Calculated properties

* (100) hafnium(IV) oxide surface (space group #137), slab thickness = 5.4 Å: GGA-PBE electron affinity 2.24 eV; vs experimental value: HfO2 (phase not stated): electron affinity 2.7 eV
* manganese monoarsenide (space group #62): GGA-PBEsol net magnetic moment μ 0.81 Bohr magnetons per atom; vs experimental value: MnAs (phase not stated): saturation moment per atom 1.7 μB (low-temperature saturation value)